DFT results

compound & space group & case & theory & remark & result \\
\hline
KLiAgSbS4 & P-421m & (001) surface & r²SCAN+rVV10 & perhaps lowered by a distortion & surface energy 0.80 J/m2 \\
Ni2CuZn & P4/mmm & - & r2SCAN & - & formation energy -0.10 eV/atom \\
CuInSeS & I2_12_12_1 & - & HSE06 & - & volume 23.1 Å³/atom \\
AlIrI2Br4 & P-1 & - & r²SCAN+rVV10 & - & formation energy -0.73 eV/atom \\
Pt4HgSn7 & P-43m & - & r2SCAN & - & volume 22.5 Å³/atom \\
V5Pd51In8 & I4mm & - & r2SCAN & - & density 11.14 g/cm³; cohesive energy 4.25 eV/atom; states at Fermi level 0.698 per eV per atom \\
LiCd2Al5Te10 & C2 & - & r²SCAN+rVV10 & - & net magnetic moment 0.00 μB/atom \\
Cd10P2O4S9F4 & I-4 & - & G0W0 from r²SCAN & - & theoretical band gap by G0W0 2.58 eV \\
Li4Fe3CrO8 & Pmma & - & r²SCAN+U & - & density 4.32 g/cm³; energy above competing phases 20 meV/atom \\
Ni2CuSn & Fm-3m & (110) face & RPBE & - & adsorption energy of H by RPBE -0.36 eV \\
In6W2TeO18 & P321 & - & r2SCAN & - & volume 12.3 Å³/atom \\
CuGe3Se4 & R-3m & - & r²SCAN+rVV10 & - & density 5.31 g/cm³; energy above competing phases 86 meV/atom; cohesive energy 3.57 eV/atom; states at Fermi level 0.13 per eV per atom \\
CsSc25Hf5Se32S16 & P2/m & - & r²SCAN+rVV10 & - & bulk modulus 24 GPa \\
NaMo3Se3 & Pnma & - & r²SCAN+rVV10 & - & density 5.95 g/cm³; energy above competing phases 21 meV/atom; cohesive energy 4.61 eV/atom \\
Ca10Sb2Te7 & I-4m2 & - & r²SCAN+rVV10 & - & theoretical least direct gap 0.82 eV \\
half-Heusler NbCoSb & F-43m & - & r²SCAN+rVV10 & - & theoretical band gap 0.00 eV \\